Computed values

formula; symmetry; case; functional; strain energy [meV atom⁻¹]; average in-plane stress (tensile positive) [GPa]
rock salt lead telluride; -; +0.8% (111) biaxial strain; DFT (PBEsol); 0.749; 0.488
ordered Ge0.2Si0.8; Cm, no. 8; +1% (100) biaxial strain; PET-OMat-S (machine-learned potential); 2.330; 1.774
lanthanum yttrium oxide; P-3m1, no. 164; +2.4% (0001) biaxial strain; MACE-MPA-0 (machine-learned potential); 11.59; 4.881
LuYLa2O6; P3m1, no. 156; (0001) biaxial strain, ε∥ = -3%, ε⊥ = 0; DFT (PBE); 31.00; -11.87
In2Ga2AlSb5; R3m; +0.75% biaxial strain in the (0001) plane; DFT (PBE); 1.002; 0.653
ordered CdS0.25Se0.5Te0.25; P3m1, no. 156; +1% (0001) biaxial strain; Stillinger-Weber (force field); 1.823; 1.006
Li2VBiO6; R3; -1% biaxial strain in the (0001) plane; DFT (PBEsol); 2.015; -2.528
Cr2WMoN4; P3m1; +1.6% biaxial strain in the (0001) plane; PET-OMAD-S (machine-learned potential); 8.908; 9.752